{"compound": "Hf1 O8 Zr3", "space_group": "P4/mmm, no. 123", "system": "at 1.5 GPa", "method": "DFT (r2SCAN)", "volume per atom [Å^3/atom]": 10.9}
{"compound": "Bi2 Te6 W1", "space_group": "R-3, no. 148", "system": "at 1.5 GPa", "method": "MACE-MPA-0 (machine-learned potential)", "volume per atom [Å^3/atom]": 31.6}
{"compound": "Cs2SnCl3I3", "space_group": "R3m", "method": "DFT (PBE)", "volume per atom [Å^3/atom]": 41.5}
{"compound": "H2MnFeO4", "space_group": "Pmc21", "system": "-0.5% uniaxial strain along [010]", "method": "PET-OMat-S (machine-learned potential)", "volume per atom [Å^3/atom]": 8.9}